Calculated properties

| Crystal | Symmetry | Case | Functional | Remark | Result |
|---|---|---|---|---|---|
| reduced-density amorphous InGaZnO₄ (ρ = 4.75 g cm⁻³) | - | nearest metal to an H on metal at interstitial H (charge -1) | DFT-r2SCAN | such values missed their lab check; a learned potential made the glass; some sites aren't minima in HSE06; some sites include a lasting rearrangement of the glass; most sites probably have a lower form | size of the quadrupole coupling C_Q of ⁷¹Ga (mean over 15 sites where that is Ga) 25.6 MHz; size of the quadrupole coupling C_Q of ⁷¹Ga (lowest of 15 sites where that is Ga) 13.7 MHz; size of the quadrupole coupling C_Q of ⁷¹Ga (highest of 15 sites where that is Ga) 37.3 MHz; scatter (1σ) of the size of the quadrupole coupling C_Q of ⁷¹Ga (over 15 sites where that is Ga) 8.1 MHz; size of the quadrupole coupling C_Q of ⁷¹Ga (mean over the 11 sites where it's bonded to 3 O and 1 H) 26.3 MHz; size of the quadrupole coupling C_Q of ⁷¹Ga (mean over the 4 sites where it's bonded to 4 O and 1 H) 24.0 MHz |
| O₃Rh₂ | Pbcn | - | r2SCAN+rVV10//rev-vdW-DF2 | not checked against measurements | harmonic free energy of formation at 200 °C (from solid Rh and O2 gas at 1 bar) -0.646 eV/atom; harmonic free energy of formation at 300 °C (from solid Rh and O2 gas at 1 bar) -0.586 eV/atom; harmonic free energy of formation at 400 °C (from solid Rh and O2 gas at 1 bar) -0.527 eV/atom |
| bare α-Al₂O₃(0001) slab | - | ordered monolayer of the thiol C2H6S (R-SH → RS* + H*, R = ethyl, H* on a surface anion), packing density 5.11 molecules/nm², 1 per supercell | r2SCAN+rVV10 on rev-vdW-DF2 geometries | not checked against measurements | reaction energy per molecule (from the uncoated surface and the gas, negative if favourable) -1.62 eV |
| non-crystalline In–Ga–Zn oxide with [In]:[Ga]:[Zn] = 4:2:3 | - | O atom (bonded to 2 In and 1 Ga; to 3 In and 1 Ga without the defect; 3.26 Å from the defect) at interstitial H (charge -1; as a hydroxyl; nearest metals In at 2.6 Å, In at 2.7 Å, In at 3.0 Å, Zn at 3.0 Å and In at 3.2 Å) | HSE06 on r2SCAN geometries | such values missed their lab check; a learned potential made the glass; metals trap two of the electrons, and in HSE06 such forms are almost never as stable as charge +1 | quadrupole coupling C_Q of ¹⁷O 5.23 MHz |
| the gas-phase dissociation TaO2F⁻ → TaO2⁻ + F | - | - | ωB97M-V//ωB97X-D3(BJ) | not checked against measurements | dissociation energy at 0 K 6.44 eV |
| Al | Fm-3m | Cu_Al + N_i defect complex, supercell: 108 sites, separation: 2.00 Å, shared host neighbors: none, Al neighbors of N: 3 | DFT-r2SCAN | - | shortest N-Al distance 1.84 Å |
| amorphous indium gallium oxide (1:1 In:Ga) with one O replaced by F | - | O site, original bond lengths 1.83 Å (Ga), 2.09 Å (In), 2.10 Å (In), Fermi energy at the CBM, relative to ½F₂ and ½O₂ | DFT-HSE06 | a learned potential made the glass; not checked against measurements; one site in one model | formation energy (charge +1) -0.55 eV |
| SiBrCl₂* → SiCl₂* + Br* on the Si-terminated tetragonal WSi₂(112) surface | - | - | rev-vdW-DF2 | the saddle is mainly another motion than the bond's breaking | Si-Br distance in the transition state (breaking bond) 2.38 Å; magnitude of the transition state's imaginary frequency (rigid slab) 6 cm-1; net Bader charge on the adsorbate in the transition state -0.44 e; zero-point correction to the forward barrier -0.02 eV |